With r²SCAN, we obtain for Ag2 Tc1 Zn1 [P3̄m1] a density of 10.09 g/cm³, an energy above competing phases of 73 meV/atom, a cohesive energy of 3.35 eV/atom and a states at Fermi level of 0.39 per eV per atom.

Calculations on 1T-vanadium diselenide [P3̄m1] with r2SCAN+D4 yield a density of 5.57 g/cm³, an energy above competing phases of 13 meV/atom and a states at Fermi level of 0.44 per eV per atom.

With r2SCAN+rVV10, we obtain for Nb1 O3 Sn1 [R3m] a density of 6.37 g/cm³, an energy above competing phases of 265 meV/atom, a cohesive energy of 5.87 eV/atom and a states at Fermi level of 0.34 per eV per atom.

With r²SCAN, we obtain for Ga3 In2 N5 [P2₁] a density of 6.56 g/cm³, an energy above competing phases of 19 meV/atom and a cohesive energy of 4.14 eV/atom.

With r²SCAN, we obtain for Cu1 O2 Yb1 [P4/mmm] a density of 9.53 g/cm³, an energy above competing phases of 222 meV/atom, a cohesive energy of 5.04 eV/atom and a states at Fermi level of 1.30 per eV per atom.

With r2SCAN+rVV10, we obtain for Cu4 Sn1 Te4 [P6₃mc] a density of 6.42 g/cm³, an energy above competing phases of 58 meV/atom, a cohesive energy of 3.41 eV/atom and a states at Fermi level of 0.22 per eV per atom.

Calculations on Ag1 Al2 Cr1 [P4/mmm] with r²SCAN yield a density of 5.77 g/cm³, an energy above competing phases of 103 meV/atom, a cohesive energy of 3.45 eV/atom and a states at Fermi level of 0.49 per eV per atom.

With r²SCAN, we obtain for Cs1 Fe2 Li1 Se4 [Pma2] a density of 3.88 g/cm³ and a cohesive energy of 3.53 eV/atom.

Calculations on La1 O6 S1 Te1 [C2/m] with r2SCAN+rVV10 yield a density of 4.82 g/cm³, an energy above competing phases of 75 meV/atom and a cohesive energy of 5.09 eV/atom.

Calculations on Al2 Hf2 Nb1 Ti1 [P4̄m2] with r²SCAN yield a density of 8.11 g/cm³, an energy above competing phases of 102 meV/atom, a cohesive energy of 5.43 eV/atom and a states at Fermi level of 0.88 per eV per atom.

Calculations on O4 Ru1 Si1 [I4₁md] with r²SCAN yield a density of 5.83 g/cm³, an energy above competing phases of 134 meV/atom and a cohesive energy of 5.69 eV/atom.

Calculations on Cu3Zn3In [P3m1] with r²SCAN yield a density of 8.47 g/cm³, an energy above competing phases of 69 meV/atom, a cohesive energy of 2.68 eV/atom and a states at Fermi level of 0.15 per eV per atom.